DFT results

When ScMg<sub>3</sub>Zr<sub>2</sub> in C2/m is calculated with DFT-r2SCAN, the colour CIELAB (L*) is 82, the colour CIELAB (a*) is 0.00, the colour CIELAB (b*) is 2 and the colour CIELAB (C*) is 2.
We ran DFT-r2SCAN on HfTiMoZn in P4mm and found that its colour CIELAB (L*) is 74, its colour CIELAB (a*) is 2, its colour CIELAB (b*) is -5 and its colour CIELAB (C*) is 5.
We ran r2SCAN+rVV10 on Ac<sub>4</sub>Ir<sub>2</sub>Se in R-3m and found that its colour CIELAB (L*) is 66, its colour CIELAB (a*) is 12, its colour CIELAB (b*) is -2 and its colour CIELAB (C*) is 12.
We ran DFT-r2SCAN on ErNiB4 in I4/mmm and found that its colour CIELAB (L*) is 75, its colour CIELAB (a*) is 0.00, its colour CIELAB (b*) is 6 and its colour CIELAB (C*) is 6.